Compound & System & Theory & Remark & Log10 of the uptake rate on TiN(100) over that on SiO2 (150 °C) & Log10 of the uptake rate on TiN(100) over that on SiO2 (250 °C) & Log10 of the uptake rate on TiN(100) over that on SiO2 (350 °C) \\
\hline
bare TiN(100) versus amorphous SiO$_{2}$ with 4.1 OH per nm² & initial uptake of (2,4-dimethylpentadienyl)(ethylcyclopentadienyl)ruthenium after the inhibitor butylphosphonic acid (100 Pa; a full layer wherever it stays), 10 Pa precursor partial pressure & transition-state theory on optB88-vdW//r2SCAN+rVV10 (no better than guessing on published processes) & r2SCAN+rVV10 missed its lab check on sticking probabilities; first steps on ideal surfaces, not a film's selectivity; one patch of a glass that a learned potential made; the slab has a lower form; this approach missed its lab check on selectivity; uptake on SiO2 is rough; uptake on TiN(100) may be too low & -91.7 & -73.5 & -60.3 \\